monoclinic SiTe₂ (silicon ditelluride) [C2/c], neutral Si self-interstitial, 36-atom supercell; HSE06+D3(BJ) (remark: doubtful); computed largest gap near EF 0.511 eV
beta-YDS [C2/m]; r²SCAN-L; computed largest gap near EF 5.085 eV; computed E_LUMO − E_HOMO 5.085 eV
Ga3Al2P5 [C2], Si substituting for P (site 3 of 3), 1 in 15; r²SCAN+SOC; computed largest gap near EF 1.661 eV; computed E_LUMO − E_HOMO 0.000 eV
tetragonal ScRbF₂Cl₂ [P4/mmm], neutral Cl vacancy, 24-atom supercell; HSE06 hybrid DFT; computed largest gap near EF 4.625 eV; computed E_LUMO − E_HOMO 1.319 eV; total magnetization of the cell 1 μ_B; max. atomic spin moment ms 0.362 μ_B
MgCd2Zn3Se6 [P3m1], neutral Se vacancy (site 5 of 6), 36-atom cell; DFT (PBEsol); computed largest gap near EF 1.028 eV; computed E_LUMO − E_HOMO 1.028 eV
rhombohedral RhNaSe₂ [R3̄m], neutral Rh antisite on the Na site, 28-atom supercell; HSE06 hybrid DFT; computed largest gap near EF 1.181 eV; computed E_LUMO − E_HOMO 1.181 eV; total magnetization of the cell 2 μ_B; max. atomic spin moment ms 1.534 μ_B
rhombohedral RhCaF₆ [R3̄]; HSE06 hybrid DFT (remark: doubtful: it relaxed to a cell whose proportions differ from the given one's by over 8%); computed largest gap near EF 2.246 eV; computed E_LUMO − E_HOMO 2.246 eV; max. atomic spin moment ms 0.687 μ_B
orthorhombic Sn₂CaS₅ [Pmmn]; HSE06+D3(BJ); computed largest gap near EF 2.227 eV; computed E_LUMO − E_HOMO 2.227 eV
orthorhombic ordered Ga₀.₂₅Al₀.₇₅P₀.₅Sb₀.₅ [Amm2]; SCAN0; computed largest gap near EF 1.828 eV; computed E_LUMO − E_HOMO 1.828 eV
trigonal Li₂TeCl₆ [P3̄1m], neutral Cl vacancy, 27-atom supercell; HSE12 (remark: doubtful); computed largest gap near EF 1.945 eV
orthorhombic AlTl₂F₅ [Cmcm], Zn-for-Tl substitution, substituted fraction x = 1/8; DFT (PBEsol); computed largest gap near EF 2.376 eV; computed E_LUMO − E_HOMO 0.826 eV
RbPt2Se3 [R-3m]; DD-r²SCANH; computed largest gap near EF 1.800 eV; computed E_LUMO − E_HOMO 1.800 eV
AgAlO2 [Pna21], Na substituting for Ag, 1 in 8; SOGGA; computed largest gap near EF 0.823 eV; computed E_LUMO − E_HOMO 0.823 eV; vs experiment: undoped AgAlO2 (orthorhombic β, Pna21): band gap = 2.95 eV
triclinic AuKBr₆ [P1̄], neutral Br vacancy (3-fold site), 32-atom supercell; DFT (PBEsol) (remark: doubtful); computed largest gap near EF 0.550 eV
titanite-type AlCaSiO₄F, Ni-for-Al substitution, substituted fraction x = 1/6; DFT (PBEsol); computed largest gap near EF 3.246 eV; computed E_LUMO − E_HOMO 1.093 eV
orthorhombic HgCaSrP₂ [Cmc2₁], neutral Ca antisite on the Sr site, 30-atom supercell; SCAN0; computed largest gap near EF 1.883 eV; computed E_LUMO − E_HOMO 1.883 eV